We ran r2SCAN on hexagonal Mg3Pt2Sn2 [P63/mmc] and found that its V/N is 20.1 Å³ per atom.

We ran r2SCAN on orthorhombic MgNZr3 [Pmmm] and found that its V/N is 19.1 Å³ per atom.

We ran r2SCAN on YAu2Zn6 [P4/mmm] and found that its V/N is 17.0 Å³ per atom.

When tetragonal Ag4Ba2Ga3Ge [P-4m2] is calculated with r2SCAN, the V/N is 23.5 Å³ per atom.

We ran r2SCAN on tetragonal AsLa2Rh4Sb3 [P-4m2] and found that its V/N is 21.1 Å³ per atom.

When rhombohedral Ca2LaNi8Pt [R-3m] is calculated with r2SCAN, the V/N is 14.9 Å³ per atom.

When monoclinic Br2CdCsI [P21/m] is calculated with r2SCAN+rVV10, the V/N is 38.6 Å³ per atom.

We ran r2SCAN+U+rVV10 on trigonal CaCl9K3Mn2 [P-3m1] and found that its V/N is 26.5 Å³ per atom.

When Li3Sc2VO6 [P-1] is calculated with r2SCAN+U, the V/N is 9.8 Å³ per atom.

We ran r2SCAN on orthorhombic BiMg14Mn [Amm2] and found that its V/N is 22.4 Å³ per atom.

When monoclinic HLi2MnO8P2 [P21] is calculated with r2SCAN+U, the V/N is 10.1 Å³ per atom.

We ran r2SCAN+U+rVV10 on LiTi2I6 [P-1] and found that its V/N is 33.9 Å³ per atom.